Q: What does r²SCAN+rVV10 give for HfCl4 adsorbed on a full inhibitor layer of octylphosphonic acid (bound by OctPO3H2 + NH2* → PC8H18O3* + NH3; 4.3 per nm²), less one molecule per cell, on amorphous Si3N4 with 4.3 NH2 and 4.3 NH per nm² (1.16 nm² cell) (remark: not checked against measurements; one patch of a glass that a learned potential made; the reference layer relaxed to a lower form; the slab has a lower form)?
A: The energy of molecular adsorption, with negative values meaning bound is -0.37 eV.

Q: What does optB88-vdW//r²SCAN+rVV10 give for the reaction Ru(cymene)(chd) → Ru(chd)* + cymene* (Ru(cymene)(chd) = (1,3-cyclohexadiene)(p-cymene)ruthenium) at a full inhibitor layer of acetylacetone (enol) (bound by Hacac → C5H7O2* + ½ H2; 3.4 per nm²), less one molecule per cell, on clean (100) surface of TiN (1.78 nm² supercell) (remark: not checked against measurements; from a constrained structure, not a true saddle)?
A: The transition-state level, with the zero of energy at the separated reactants is 4.37 eV and the inhibitor-induced shift in transition-state energy (inhibited minus uninhibited surface, each at its best site) is 4.75 eV.

Q: What does transition-state theory on r²SCAN+rVV10 give for HfCl4 adsorbed on a full inhibitor layer of 1-hexene (bound by BuCHCH2 → C6H11* + ½ H2; 4.4 per nm²) on bare Ru(0001) (1.57 nm² cell) (remark: not checked against measurements; with estimated vibrations)?
A: The activation energy for molecular desorption from the Arrhenius equation at 250 °C is 0.39 eV, the log10 of the pre-exponential for desorption of the adsorbed molecule without reaction, in s⁻¹, at 250 °C is 16.5, the lg(k_des/s⁻¹), molecular desorption, T = 150 °C is 11.7 and the lg(k_des/s⁻¹), molecular desorption, T = 250 °C is 12.7.

Task: estimate the optB88-vdW//r²SCAN+rVV10 result for the reaction O-H* + CoCp(CO)2 → O-Co(CO)2* + CpH (CoCp(CO)2 = dicarbonyl(cyclopentadienyl)cobalt) on amorphous HfO2 surface with an OH density of 6.7 nm⁻² (1.19 nm² supercell) (remark: r2SCAN+rVV10 missed its lab check on barriers; one patch of a glass that a learned potential made; other bonds change too; the saddle may be that of another motion).
Answer: activation energy E_a referenced to the adsorbed state 1.79 eV and transition-state level, with the zero of energy at the separated reactants 0.76 eV

Task: estimate the transition-state theory on r²SCAN+rVV10 result for MoCl5 adsorbed on a full inhibitor layer of butanethiol (bound by BuSH + OH* → C4H9S* + H2O; 3.1 per nm²) on amorphous Ta2O5 surface with an OH density of 4.7 nm⁻² (1.27 nm² supercell) (remark: not checked against measurements; one patch of a glass that a learned potential made; other bonds change too; the slab has a lower form; with estimated vibrations).
Answer: log10 of the pre-exponential for desorption of the adsorbed molecule without reaction, in s⁻¹, at 400 °C 17.4 and lg(k_des/s⁻¹), molecular desorption, T = 550 °C 9.6

Q: What does transition-state theory on optB88-vdW//r²SCAN+rVV10 give for the reaction Ge-H* + SiH3Cl → Ge-SiH3* + HCl on Si0.5Ge0.5(100)-(2×1), with one H on each dimer atom (1.22 nm² cell, gas at 10 Pa) (remark: r2SCAN+rVV10 missed its lab check on sticking probabilities; one random arrangement of the alloy; with estimated vibrations)?
A: The log10 of the site-normalised net rate (s⁻¹) at 150 °C, parallel reactions not considered is -13.2, the log10 of the site-normalised net rate (s⁻¹) at 250 °C, parallel reactions not considered is -10.4, the log10 of the site-normalised net rate (s⁻¹) at 350 °C, parallel reactions not considered is -8.4 and the log10 of the site-normalised net rate (s⁻¹) at 450 °C, parallel reactions not considered is -6.9.

Q: What does transition-state theory on r²SCAN+rVV10 give for the reaction [C4H9S]* + HfCl4 → Cl* + [C4H9S]HfCl3 at a full inhibitor layer of butanethiol (bound by BuSH → C4H9S* + ½ H2; 5.7 per nm²), less one molecule per cell, on bare iridium(111) (supercell area 1.59 nm², p_gas = 10 Pa) (remark: not checked against measurements; from a constrained structure, not a true saddle; the top may be a constrained point on the way into the layer; with estimated vibrations)?
A: The Arrhenius E_a of the reaction from the adsorbed state at 250 °C is 1.60 eV, the log10(ν / s⁻¹) of the reaction out of the adsorbed state at 250 °C is 13.5, the log k (base 10, k in s⁻¹) for the surface reaction from the adsorbed state at 250 °C is -1.9 and the log10 of the reaction probability per surface collision at 250 °C is -9.6.

Q: What does HSE06-D3(BJ)//r²SCAN+rVV10 give for (cyclopentadienyl)tris(dimethylamido)hafnium adsorbed on (101)-oriented α-cristobalite SiO2 with surface Si–H species at an areal density of 4.9 nm⁻² (1.63 nm² supercell) (remark: not checked against measurements)?
A: The energy of molecular adsorption, with negative values meaning bound is -0.77 eV.

Task: estimate the r²SCAN+rVV10 result for the reaction [C6H6N]* + HfCp2Cl2 → Cl* + [C6H6N]Hf(C5H5)2Cl* (HfCp2Cl2 = dichlorobis(cyclopentadienyl)hafnium) at a full inhibitor layer of aniline (bound by aniline → C6H6N* + ½ H2; 2.7 per nm²), less one molecule per cell, on bare tungsten(110) (1.48 nm² supercell) (remark: not checked against measurements).
Answer: adsorbed-product state energy with respect to the isolated reactants -1.09 eV

Q: What does rev-vdW-DF2//r²SCAN+rVV10 give for the reaction Si-H* + Hf(OiPr)4 → Si-Hf(OiPr)3* + iPrOH (Hf(OiPr)4 = tetraisopropoxohafnium) on silicon (100) surface, 2×1 dimer reconstruction, with one hydrogen atom on each dimer atom (2.36 nm² supercell) (remark: not checked against measurements)?
A: The adsorbed-product state energy with respect to the isolated reactants is 0.06 eV, the reaction energy between isolated reactants and isolated products is 0.49 eV and the reaction energy for desorption of the gaseous product is 0.43 eV.

Task: estimate the transition-state theory on HSE06-D3(BJ)//r²SCAN+rVV10 result for the reaction MoO2Cl2 → MoO2Cl* + Cl* on germanium (100) surface, 2×1 dimer reconstruction, with one hydrogen atom on each dimer atom (supercell area 1.28 nm², p_gas = 10 Pa) (remark: r2SCAN+rVV10 missed its lab check on sticking probabilities; a lower path may exist; with estimated vibrations).
Answer: log k (base 10, k in s⁻¹) for the surface reaction from the adsorbed state at 250 °C -5.0

Task: estimate the transition-state theory on rev-vdW-DF2//r²SCAN+rVV10 result for the reaction Ru(tmm)(CO)3 → Ru(tmm)(CO)2* + CO* (Ru(tmm)(CO)3 = tricarbonyl(trimethylenemethane)ruthenium) at a full inhibitor layer of butanethiol (bound by BuSH → C4H9S* + ½ H2; 5.9 per nm²) on bare Cu(100) (1.01 nm² cell, gas at 10 Pa) (remark: not checked against measurements; a higher saddle may lie on the way; a product has no bond to the surface, and might desorb; a surface atom is drawn up, over an unknown barrier; an unconfirmed saddle; the product can fall back, so it assumes a further step that takes 1 s; with estimated vibrations).
Answer: log10 of the site-normalised net rate (s⁻¹) at 150 °C, parallel reactions not considered -38.4, log10 of the site-normalised net rate (s⁻¹) at 250 °C, parallel reactions not considered -33.6 and log10 of the site-normalised net rate (s⁻¹) at 350 °C, parallel reactions not considered -30.2

Q: What does rev-vdW-DF2//r²SCAN+rVV10 give for MoCl5 adsorbed on a full inhibitor layer of trimethoxy(phenyl)silane (bound by SiPh(OMe)3 + H* → SiC8H11O2* + CH4O; 1.8 per nm²) on amorphous Al2O3 surface with an OH density of 7.2 nm⁻² (1.11 nm² supercell) (remark: not checked against measurements; one patch of a glass that a learned potential made; the slab has a lower form)?
A: The energy of molecular adsorption, with negative values meaning bound is -0.79 eV.

Task: estimate the ωB97M-V//r²SCAN+rVV10 result for the reaction O-H* + HfCl4 → O-HfCl3* + HCl at a full inhibitor layer of ethanol (bound by EtOH + OH* → C2H5O* + H2O; 3.4 per nm²), less one molecule per cell, on Mo native oxide, modeled as a-MoO3 with 4.1 OH/nm² (1.46 nm² supercell) (remark: not checked against measurements; one patch of a glass that a learned potential made).
Answer: reaction energy between isolated reactants and isolated products 0.08 eV

Task: estimate the transition-state theory on optB88-vdW//r²SCAN+rVV10 result for the reaction O-H* + Ru(EtCp)2 → O-Ru(EtCp)* + EtCpH (Ru(EtCp)2 = bis(ethylcyclopentadienyl)ruthenium) at a full inhibitor layer of 3-hexyne (bound by hexyne + H* → C6H11*; 2.8 per nm²), less one molecule per cell, on wz-CoO(0001) with 5.7 bridging OH nm⁻², as a model of the native oxide on cobalt (supercell area 1.40 nm², p_gas = 10 Pa) (remark: not checked against measurements; this method nearly closes the oxide's gap; with estimated vibrations).
Answer: log k (base 10, k in s⁻¹) for the surface reaction from the adsorbed state at 250 °C -10.7

Q: What does transition-state theory on optB88-vdW//r²SCAN+rVV10 give for the reaction MoCl5 → MoCl4* + Cl* at a full inhibitor layer of (dimethylamino)dimethyl(octyl)silane (bound by SiMe2(nOct)(NMe2) → SiC12H28N* + ½ H2; 2.6 per nm²) on bare Mo(110) (1.54 nm² cell, gas at 10 Pa) (remark: not checked against measurements; a product has no bond to the surface, and might desorb; each molecule is taken to wait as the bound ion; from a constrained structure, not a true saddle; the adsorbed precursor is ionized, so this holds only at about one per cell; the product can fall back, so it assumes a further step that takes 1 s; with estimated vibrations)?
A: The log10 of the site-normalised net rate (s⁻¹) at 250 °C, parallel reactions not considered is -4.2, the log10 of the site-normalised net rate (s⁻¹) at 400 °C, parallel reactions not considered is -0.6 and the log10 of the site-normalised net rate (s⁻¹) at 550 °C, parallel reactions not considered is 0.6.

Task: estimate the transition-state theory on rev-vdW-DF2//r²SCAN+rVV10 (no better than guessing on published processes) result for the initial uptake of tricarbonyl(trimethylenemethane)ruthenium with no inhibitor on bare Ru(0001) versus β-Si3N4(0001) with 6.0 Cl and 6.0 NH per nm² (p_precursor = 10 Pa) (remark: this method missed its lab check on sticking probabilities; first steps on ideal surfaces, not a film's selectivity; this approach missed its lab check on selectivity; uptake on Ru(0001) may be too high).
Answer: common logarithm of the uptake-rate ratio Ru(0001)/chlorinated Si3N4 at 150 °C 22.2, common logarithm of the uptake-rate ratio Ru(0001)/chlorinated Si3N4 at 250 °C 18.6 and common logarithm of the uptake-rate ratio Ru(0001)/chlorinated Si3N4 at 350 °C 16.1

Task: estimate the r²SCAN+rVV10 result for the reaction Ru(acac)2(CO)2 → RuC12H14O6* (in which its C bonds to the surface's O; Ru(acac)2(CO)2 = bis(acetylacetonato)dicarbonylruthenium) on amorphous TiO2 with 4.1 OH per nm² (1.46 nm² cell) (remark: one patch of a glass that a learned potential made).
Answer: Bader atomic charge of the Ti atom taking part in the reaction, at the transition state 2.30 e and Bader atomic charge of the C atom taking part in the reaction, at the transition state 1.06 e

Q: What does optB88-vdW//r²SCAN+rVV10 give for the reaction Si-H* + Ru(PhEt)(Et-chd) → Si-Ru(PhEt)(Et-chd·H)* (Ru(PhEt)(Et-chd) = (1-ethyl-1,4-cyclohexadiene)(ethylbenzene)ruthenium) on 4H-SiC(0001), with one H on each top Si atom (0.98 nm² cell) (remark: r2SCAN+rVV10 missed its lab check on barriers; a lower path may exist; crowded by its periodic images; its electronic state is in doubt; on the hexagonally stacked one of this polytype's two terraces; the path was followed in a higher electronic state; the saddle may be that of another motion)?
A: The activation energy E_a referenced to the adsorbed state is 3.07 eV.

Q: What does transition-state theory on optB88-vdW//r²SCAN+rVV10 give for the reaction O-H* + HfCp(NMe2)3 → O-Hf(NMe2)3* + CpH (with further changes of bonds; HfCp(NMe2)3 = (cyclopentadienyl)tris(dimethylamido)hafnium) on hydroxylated rutile SnO2 (110) slab with 4.7 terminal OH/nm² and 4.7 bridging OH/nm² (supercell area 1.29 nm², p_gas = 10 Pa) (remark: r2SCAN+rVV10 missed its lab check on sticking probabilities; a higher saddle may lie on the way; a lower path may exist; an electron probably moves on adsorption; other bonds change too; sensitive to the slab's thickness; with estimated vibrations)?
A: The log10 of the site-normalised net rate (s⁻¹) at 150 °C, parallel reactions not considered is -3.5, the log10 of the site-normalised net rate (s⁻¹) at 250 °C, parallel reactions not considered is -3.7, the log10 of the site-normalised net rate (s⁻¹) at 350 °C, parallel reactions not considered is -3.9 and the log10 of the site-normalised net rate (s⁻¹) at 450 °C, parallel reactions not considered is -3.9.

Task: estimate the optB88-vdW//r²SCAN+rVV10 result for the reaction MoOCl3* + H2 → MoHCl3(OH)* on hydroxylated monoclinic ZrO2 (-111) surface, 4.5 bridging OH/nm², with the reaction product of O-H* + MoOCl4 → O-MoOCl3* + HCl (1.33 nm² supercell) (remark: not checked against measurements).
Answer: activation energy E_a referenced to the adsorbed state 2.08 eV, transition-state level, with the zero of energy at the separated reactants 1.91 eV and adsorbed-product state energy with respect to the isolated reactants 0.80 eV

Q: What does transition-state theory on r²SCAN+rVV10 give for the reaction [C5H4N]* + MoO2Cl2 → Cl* + [C5H4N]MoO2Cl* at a full inhibitor layer of pyridine (bound by pyridine → C5H4N* + ½ H2; 5.2 per nm²) on bare TaN(100), cubic phase, distorted (supercell area 1.54 nm², p_gas = 10 Pa) (remark: not checked against measurements; a higher saddle may lie on the way; from a constrained structure, not a true saddle; the adsorbed precursor is ionized, so this holds only at about one per cell; the ideal slab's distortion is peculiar to this cell; the reference layer relaxed to a lower form; the top is only an upper limit; the top may be a constrained point on the way into the layer; with estimated vibrations)?
A: The log10(ν / s⁻¹) of the reaction out of the adsorbed state at 400 °C is 9.9 and the log k (base 10, k in s⁻¹) for the surface reaction from the adsorbed state at 400 °C is -14.6.

Task: estimate the optB88-vdW//r²SCAN+rVV10 result for the reaction MoCl4* + H2 → MoHCl3* + HCl on amorphous WO3 with 4.1 OH per nm² (a model of tungsten's native oxide), carrying the product of O-H* + MoCl5 → O-MoCl4* + HCl (1.46 nm² cell) (remark: not checked against measurements; one patch of a glass that a learned potential made; the precursor's own reaction is doubtful).
Answer: activation energy E_a referenced to the adsorbed state 1.05 eV, transition-state level, with the zero of energy at the separated reactants 1.02 eV, adsorbed-product state energy with respect to the isolated reactants 0.85 eV, reaction energy between isolated reactants and isolated products 0.99 eV and reaction energy for desorption of the gaseous product 0.14 eV

Q: What does r²SCAN+rVV10 give for the reaction Ru(dmbd)(CO)3 → C9H9O3Ru* + H* (by C-H scission; Ru(dmbd)(CO)3 = tricarbonyl(2,3-dimethylbutadiene)ruthenium) on bare NiSi(010), in the setting Pnma, whose b is the shortest axis (1.13 nm² cell) (remark: not checked against measurements; the slab has a lower form)?
A: The reaction energy with the products still adsorbed and the surface annealed, referenced to the separated reactants is -1.88 eV.